NiAs<sub>2</sub>O<sub>6</sub> in P-31m, No. 162 | r2SCAN+U | average QTAIM atomic volume of Ni: 9.2 Å^3 | average QTAIM atomic volume of As: 5.7 Å^3 | average QTAIM atomic volume of O: 11.2 Å^3
Y<sub>10</sub>RuAl<sub>3</sub> in P6<sub>3</sub>/mmc, No. 194 | r2SCAN meta-GGA | average QTAIM atomic volume of Y: 22.9 Å^3 | average QTAIM atomic volume of Ru: 37.2 Å^3 | average QTAIM atomic volume of Al: 36.6 Å^3
Ba<sub>2</sub>Ni<sub>2</sub>Zn<sub>7</sub> in P-1, No. 2 | r2SCAN meta-GGA | average QTAIM atomic volume of Ba: 27.6 Å^3 | average QTAIM atomic volume of Ni: 15.9 Å^3 | average QTAIM atomic volume of Zn: 19.8 Å^3
CeWO4Br in Pc | r2SCAN+U | average QTAIM atomic volume of Ce: 17.9 Å^3 | average QTAIM atomic volume of W: 10.0 Å^3 | average QTAIM atomic volume of O: 14.2 Å^3 | average QTAIM atomic volume of Br: 31.0 Å^3
SrFe3O(PO4)3 in P21/m | r2SCAN+U | average QTAIM atomic volume of Sr: 16.9 Å^3 | average QTAIM atomic volume of Fe: 8.2 Å^3 | average QTAIM atomic volume of P: 2.8 Å^3 | average QTAIM atomic volume of O: 15.2 Å^3
Ca<sub>2</sub>ScAg<sub>3</sub> in P4/mmm, No. 123 | r2SCAN meta-GGA | average QTAIM atomic volume of Ca: 15.0 Å^3 | average QTAIM atomic volume of Sc: 12.4 Å^3 | average QTAIM atomic volume of Ag: 32.2 Å^3
CaInTe<sub>2</sub> in P4/mmm, No. 123 | r2SCAN+rVV10 | average QTAIM atomic volume of Ca: 14.6 Å^3 | average QTAIM atomic volume of In: 23.8 Å^3 | average QTAIM atomic volume of Te: 43.0 Å^3
Tl<sub>2</sub>InAlSe<sub>4</sub> in C2, No. 5 | r2SCAN+rVV10 | average QTAIM atomic volume of Tl: 31.6 Å^3 | average QTAIM atomic volume of In: 20.6 Å^3 | average QTAIM atomic volume of Al: 6.5 Å^3 | average QTAIM atomic volume of Se: 36.0 Å^3
Sr<sub>5</sub>Pa<sub>3</sub>O<sub>12</sub> in P-62m, No. 189 | r2SCAN meta-GGA | average QTAIM atomic volume of Sr: 16.9 Å^3 | average QTAIM atomic volume of Pa: 16.6 Å^3 | average QTAIM atomic volume of O: 15.6 Å^3
YScCTe in P-6m2, No. 187 | r2SCAN meta-GGA | average QTAIM atomic volume of Y: 14.8 Å^3 | average QTAIM atomic volume of Sc: 11.0 Å^3 | average QTAIM atomic volume of C: 21.3 Å^3 | average QTAIM atomic volume of Te: 34.4 Å^3
Zr<sub>4</sub>SiC<sub>2</sub>Sb in P-6m2, No. 187 | r2SCAN meta-GGA | average QTAIM atomic volume of Zr: 13.6 Å^3 | average QTAIM atomic volume of Si: 24.2 Å^3 | average QTAIM atomic volume of C: 15.0 Å^3 | average QTAIM atomic volume of Sb: 28.0 Å^3
Na<sub>2</sub>MoO<sub>2</sub>F<sub>4</sub> in P2<sub>1</sub>/c, No. 14 | r2SCAN meta-GGA | average QTAIM atomic volume of Na: 8.2 Å^3 | average QTAIM atomic volume of Mo: 8.9 Å^3 | average QTAIM atomic volume of O: 18.9 Å^3 | average QTAIM atomic volume of F: 15.1 Å^3
Ti2W in I4/mmm | r2SCAN meta-GGA | average QTAIM atomic volume of Ti: 12.2 Å^3 | average QTAIM atomic volume of W: 25.5 Å^3
TiNbVIr in F-43m, No. 216 | r2SCAN meta-GGA | average QTAIM atomic volume of Ti: 9.5 Å^3 | average QTAIM atomic volume of Nb: 16.0 Å^3 | average QTAIM atomic volume of V: 10.6 Å^3 | average QTAIM atomic volume of Ir: 23.6 Å^3
Pd<sub>2</sub>AgGa<sub>2</sub> in P4/mbm, No. 127 | r2SCAN meta-GGA | average QTAIM atomic volume of Pd: 17.3 Å^3 | average QTAIM atomic volume of Ag: 17.6 Å^3 | average QTAIM atomic volume of Ga: 12.4 Å^3
Pb<sub>2</sub>AcPaS<sub>6</sub> in R3, No. 146 | r2SCAN+rVV10 | average QTAIM atomic volume of Pb: 25.9 Å^3 | average QTAIM atomic volume of Ac: 25.5 Å^3 | average QTAIM atomic volume of Pa: 19.1 Å^3 | average QTAIM atomic volume of S: 32.1 Å^3
Cs<sub>2</sub>KTlBi<sub>2</sub> in Ibam, No. 72 | r2SCAN+rVV10 | average QTAIM atomic volume of Cs: 45.6 Å^3 | average QTAIM atomic volume of K: 23.4 Å^3 | average QTAIM atomic volume of Tl: 31.6 Å^3 | average QTAIM atomic volume of Bi: 59.8 Å^3
Sc4Ga3Al in Pmm2 | r2SCAN meta-GGA | average QTAIM atomic volume of Sc: 12.9 Å^3 | average QTAIM atomic volume of Ga: 28.5 Å^3 | average QTAIM atomic volume of Al: 24.6 Å^3
Ti<sub>5</sub>VIr<sub>2</sub> in P-4m2, No. 115 | r2SCAN meta-GGA | average QTAIM atomic volume of Ti: 11.1 Å^3 | average QTAIM atomic volume of V: 12.9 Å^3 | average QTAIM atomic volume of Ir: 27.0 Å^3
Zr6Al2P in P-62m | r2SCAN meta-GGA | average QTAIM atomic volume of Zr: 18.7 Å^3 | average QTAIM atomic volume of Al: 24.6 Å^3 | average QTAIM atomic volume of P: 22.7 Å^3
TiTaNb<sub>2</sub> in P4/mmm, No. 123 | r2SCAN meta-GGA | average QTAIM atomic volume of Ti: 12.1 Å^3 | average QTAIM atomic volume of Ta: 20.1 Å^3 | average QTAIM atomic volume of Nb: 19.5 Å^3
1H-CaAlSi | r2SCAN meta-GGA | average QTAIM atomic volume of Ca: 14.8 Å^3 | average QTAIM atomic volume of Al: 14.1 Å^3 | average QTAIM atomic volume of Si: 38.0 Å^3
Pd<sub>2</sub>Pt<sub>7</sub>GaSb<sub>2</sub> in Cmmm, No. 65 | r2SCAN meta-GGA | average QTAIM atomic volume of Pd: 15.8 Å^3 | average QTAIM atomic volume of Pt: 17.4 Å^3 | average QTAIM atomic volume of Ga: 10.0 Å^3 | average QTAIM atomic volume of Sb: 17.2 Å^3
CsK<sub>3</sub>H<sub>4</sub> in I4/mmm, No. 139 | r2SCAN+rVV10 | average QTAIM atomic volume of Cs: 40.4 Å^3 | average QTAIM atomic volume of K: 24.7 Å^3 | average QTAIM atomic volume of H: 21.1 Å^3
BaYAgSe<sub>3</sub> in Cmcm, No. 63 | r2SCAN+rVV10 | average QTAIM atomic volume of Ag: 20.2 Å^3 | average QTAIM atomic volume of Ba: 26.8 Å^3 | average QTAIM atomic volume of Y: 15.2 Å^3 | average QTAIM atomic volume of Se: 32.6 Å^3
RuRh<sub>2</sub>Al<sub>3</sub> in P4/mmm, No. 123 | r2SCAN meta-GGA | average QTAIM atomic volume of Ru: 21.9 Å^3 | average QTAIM atomic volume of Rh: 21.2 Å^3 | average QTAIM atomic volume of Al: 5.0 Å^3
CrNi15Cu4 in P4/mmm | r2SCAN meta-GGA | average QTAIM atomic volume of Cr: 9.6 Å^3 | average QTAIM atomic volume of Ni: 10.9 Å^3 | average QTAIM atomic volume of Cu: 10.5 Å^3
LiCuCoF6 in P42nm | r2SCAN+U | average QTAIM atomic volume of Li: 3.0 Å^3 | average QTAIM atomic volume of Cu: 8.7 Å^3 | average QTAIM atomic volume of Co: 7.3 Å^3 | average QTAIM atomic volume of F: 12.8 Å^3
scandium monoxide in P6<sub>3</sub>/mmc, No. 194 | r2SCAN meta-GGA | average QTAIM atomic volume of Sc: 10.4 Å^3 | average QTAIM atomic volume of O: 11.7 Å^3
Sc6BiSb3As2 in C2/m | r2SCAN meta-GGA | average QTAIM atomic volume of Sc: 12.0 Å^3 | average QTAIM atomic volume of Bi: 37.8 Å^3 | average QTAIM atomic volume of Sb: 37.6 Å^3 | average QTAIM atomic volume of As: 32.7 Å^3
Hg3O2(SO4) in P31 | r2SCAN meta-GGA | average QTAIM atomic volume of Hg: 20.2 Å^3 | average QTAIM atomic volume of S: 3.6 Å^3 | average QTAIM atomic volume of O: 13.9 Å^3
NiPtZn<sub>2</sub> in P4/mmm, No. 123 | r2SCAN meta-GGA | average QTAIM atomic volume of Ni: 11.9 Å^3 | average QTAIM atomic volume of Pt: 18.6 Å^3 | average QTAIM atomic volume of Zn: 10.7 Å^3